Within r2SCAN+SOC, tetragonal YB₂C₂ in P4/mbm (cell and coordinates from the r²SCAN meta-GGA) is found to have a product ρλ of resistivity and mean free path (constant mean free path, along a) of 15.3 ×10⁻¹⁶ Ω m², a product ρλ of resistivity and mean free path (constant mean free path, along c) of 14.1 ×10⁻¹⁶ Ω m² and a product ρλ of resistivity and mean free path (constant mean free path, from the conductivity's mean over directions) of 14.8 ×10⁻¹⁶ Ω m². Within r2SCAN+rVV10//rev-vdW-DF2, the reaction Al(CH3CH(CH2)CH3)2(iPr-amd)* → Al(CH3CH(CH2)CH3)2* + iPr-amd* on Al/Ni-terminated NiAl(110) (iPr-amd: N,N'-diisopropylacetamidinate) (remark: this method puts whole depositions too far uphill) is found to have a reaction energy (each species adsorbed separately) of -0.39 eV. Within LAK ΔSCF on r2SCAN geometries, an O atom (neighbours Zn at 1.95 Å (which has 4 O), Zn at 1.99 Å (4 O), Zn at 2.11 Å (5 O), In at 2.16 Å (6 O); 3.24 Å from the defect) at an O vacancy holding one H (charge +1; as H on metal; the missing O was bonded to 2 In and 2 Zn; nearest metals Zn at 2.2 Å, In at 2.2 Å, Zn at 2.6 Å, Zn at 2.6 Å and In at 2.7 Å) in amorphous 5:1:6 indium-gallium-zinc oxide (remark: not checked against measurements; a learned potential made the glass; without the cell's charged background, about 0.2 eV higher per unit of positive charge) is found to have a core-level O 1s binding-energy shift (relative to its element's mean in the defect-free film) of 0.11 eV. Within r2SCAN, an excess Na atom in non-crystalline MgAl₂O₄ (midgap Fermi level) (remark: not checked against measurements; a learned potential made the glass) is found to have a most stable charge state of 1 e. Within transition-state theory on r2SCAN+rVV10, TiCl4 adsorbed on a full inhibitor layer of acetic acid (bound by AcOH + OH* → C2H3O2* + H2O; 4.1 per nm²), less one molecule per cell, on OH-terminated amorphous TiO₂ (4.1 OH nm⁻²) (surface cell area 1.46 nm², p = 10 Pa) (remark: not checked against measurements; one patch of a glass that a learned potential made; with estimated vibrations) is found to have a log10 of the equilibrium fractional coverage by the intact molecule, ignoring reactions (250 °C) of -5.5. Within RPBE//rev-vdW-DF2, the surface step Sc(C₂H₅)Cl₂* + H* → ScCl₂* + C₂H₆* on the Al/Sc-terminated (111) face of Al₃Sc (remark: this method puts whole depositions too far uphill) is found to have a reaction energy (each species adsorbed separately) of -0.37 eV. an N vacancy near the interface of Si3N4 on the polar faces of Al0.25Ga0.75N (0.8 Å into the Al0.25Ga0.75N from interface 2, the N face, (000-1), of Al0.25Ga0.75N against Si3N4, at a site bonded to 3 Ga + 1 Si) was studied in HSE06 (remark: one site in one model; this method missed its lab check), where its isotropic Ga-69 hyperfine coupling of the atom with the most spin (charge state -2) equals 1900.3 MHz. a polar o-phase (Pca21) ZrO₂ (100) film with 12 layers of metal ions and vacuum on both sides (c as the polar axis, unpassivated) was studied in r2SCAN+rVV10 (remark: not checked against measurements), where its mean bond length in cation layer 1 (counted from the surface, mean of both faces) equals 2.058 Å, its mean bond length in cation layer 2 (counted from the surface, mean of both faces) equals 2.123 Å, its mean bond length in cation layer 3 (counted from the surface, mean of both faces) equals 2.140 Å, its mean bond length in cation layer 4 (counted from the surface, mean of both faces) equals 2.144 Å, its mean bond length in cation layer 5 (counted from the surface, mean of both faces) equals 2.146 Å and its mean bond length in cation layer 6 (counted from the surface, mean of both faces) equals 2.147 Å. Within LAK on r2SCAN geometries, a Zn atom (bonded to 4 O at 1.97 to 2.08 Å) in low-density a-InGaZnO₄ model with ρ = 4.75 g·cm⁻³ (melt-quench model no. 3, without defects) (remark: such values missed their lab check; a learned potential made the glass) is found to have a quadrupole coupling C_Q of ⁶⁷Zn of 11.8 MHz. ZrSb2 in Pnnm (r2SCAN structure, axes c < a < b) was studied in HSE06, where its ballistic conductance per area (across the (111) plane) equals 0.0816 ×10¹⁵ S/m². A Cl atom (in Cl2P; bonded to P; one of 2 alike) of reacted PCl3 (split into Cl2P (on Si) and Cl (on Si)) on Si(100)-(2×1), with one H on each dimer atom (coverage 0.85 per nm²) was studied in HSE06 ΔSCF on r2SCAN+rVV10 geometries (remark: its lab check passed, but had no case like this; other products may be lower), where its core-level Cl 2p3/2 binding energy (from the vacuum level of the adsorbate-free surface, calibrated to one measured line) equals 204.14 eV. the vapor-phase conversion of RuF₅ and Al(CH₃)₃ into Ru(CH₃)F₄ and Al(CH₃)₂F by exchange of ligands was studied in ωB97X-D3(BJ), where its reaction entropy at 298 K and 1 bar equals 12.2 J/(mol K) and its zero-point contribution to the reaction enthalpy equals 4.3 kJ/mol. One Ne atom in densified non-crystalline SiO₂ (at one cell's lowest site, centred 3.02 Å from the nearest atom of the undisturbed glass, closest contacts Ne to O 3.03 Å and Ne to O 3.03 Å, at rest) was studied in r2SCAN+rVV10 (remark: the glass is a bond-switching model), where its harmonic wavenumber of the guest with the glass held still (highest mode) equals 80 cm-1, its harmonic wavenumber of the guest with the glass held still (2nd highest mode) equals 70 cm-1 and its harmonic wavenumber of the guest with the glass held still (3rd highest mode) equals 40 cm-1. the Si–N bond-breaking step in wet etching of silicon nitride by aqueous HF (SiH-NH at one corner of a Si₄(NH)₆ cage cluster, H at the others) (3 added explicit waters, c(etchant) = 1 mol/L, along the associative path) was studied in PBE0-D3(BJ)/SMD//B3LYP-D4 (remark: this method missed its lab check), where its Gibbs energy of the reactant complex relative to the separated reactants (25 °C) equals 5.4 kJ/mol, its Gibbs energy of the first transition state relative to the separated reactants (Si-F forms, 25 °C) equals 21.7 kJ/mol, its Gibbs energy of the intermediate relative to the separated reactants (adduct, 25 °C) equals -51.0 kJ/mol and its Gibbs energy of the product complex relative to the separated reactants (25 °C) equals -112.9 kJ/mol. Within PBEsol ΔSCF on r2SCAN+rVV10 geometries, a surface N atom (bonded to 2 Si, and to Si of the adsorbate; 0.1 Å below the adsorbate-free surface's top heavy atom) beside the adsorbed product of the step SiMe3(NMe2) → SiMe3* + NMe2* on clean β-Si₃N₄(0001) slab (at a coverage of 0.67/nm²) (remark: its lab check passed, but had no case like this; the surface is metastable, as it has a lower form; the product may have lower forms) is found to have a core-level N 1s binding energy (from the vacuum level of the adsorbate-free surface, calibrated to one measured line) of 403.21 eV and a core-level N 1s binding-energy shift (relative to the substrate's own line) of 0.39 eV. a-Ga₂O₃:H_i (180-atom supercell, sample 4, EF at the CBM, referenced to ½H₂) was studied in DD-PBE0 (remark: a learned potential made the glass; not checked against measurements), where its formation energy at the most stable site (charge +1) equals 0.39 eV and its formation energy at the most stable site (charge -1, counting only the hydride at -1) equals -0.72 eV. Within r2SCAN on HSE06 geometries, P on O's site in MgO in Fm-3m (charge +2, spin 1/2, about C2 symmetry, nucleus: Mg with 5 O at 1.93 to 2.18 Å and 1 P at 2.41 Å, 2.41 Å from the atom with the most spin, mean of 2 alike) (remark: this charge is never the stable one) is found to have a quadrupole coupling eQVzz/h of ²⁵Mg of -4.62 MHz and a net spin on the atom (in its Voronoi cell) of 0.067 electrons. the gas-phase electron-impact dissociative ionization e + SiH₂Cl → SiHCl⁺ + H + 2e was studied in PBE0-D3(BJ)//ωB97X-D3(BJ) (remark: not checked against measurements), where its thermochemical threshold energy at 0 K equals 11.58 eV. the isolated neutral Ne–Kr diatomic system (lowest-lying state found, classical elastic scattering, repulsive part of the interaction, Ne initially at rest, vs. Kr lab kinetic energy) was studied in scalar-relativistic r2SCAN (remark: this method missed its lab check on noble gases' repulsion below 80 eV), where its nuclear stopping cross section (at 515 eV) equals 493 eV Å², its nuclear stopping cross section (at 1546 eV) equals 844 eV Å², its nuclear stopping cross section (at 5153 eV) equals 1370 eV Å² and its nuclear stopping cross section (at 15458 eV) equals 1850 eV Å². Within ωB97M-V//ωB97X-D3(BJ), the vapor-phase conversion of MoO₂Br₂ and SiCl₄ into MoO₂BrCl and SiBrCl₃ by exchange of ligands (remark: not checked against measurements) is found to have an activation enthalpy at 298 K (from separated reactants, singlet path) of 127.1 kJ/mol. Within LDA, wurtzite GaN with Zn on 2.08% of the cation sites and O on 2.08% of the anion sites (stress-free, one quasi-random Ga47ZnN47O cell) (remark: not checked against measurements) is found to have a static permittivity perpendicular to c (at fixed strain) of 9.76 and a static permittivity along c (at fixed strain) of 10.75. Within PBE0-D3(BJ) on r2SCAN+rVV10 geometries, the reaction Si-O + HCl → Si-Cl + H-O of one molecule with one Si-O bond in SiO₂ glass with six Si atoms per OH group (represented by Si₃₆O₇₅H₆) (attack on Si bonded to 4 O, cleaving one 1.61 Å bond to O that bridges 2 Si at 141°, site chosen for low product energy) (remark: not checked against measurements; the glass is a bond-switching model) is found to have an energy of the molecule beside the bond before it reacts (relative to the free gas and the empty glass) of -0.19 eV. Within ωB97M-V//ωB97X-D3(BJ), gaseous PbBr2 (name: lead dibromide) is found to have a change in the cation's energy on relaxing from the neutral's geometry of -0.59 eV and a change in the anion's energy on relaxing from the neutral's geometry of -0.22 eV. Within HSE06+D3(BJ), a stack of amorphous SiO2 on monolayer MoS2 (interface #2) (remark: one small model of the interface; this method missed its lab check) is found to have a valence band offset (VBM of monolayer MoS2 less that of amorphous SiO2) of 2.77 eV and a conduction band offset (CBM of amorphous SiO2 less that of monolayer MoS2) of 2.58 eV.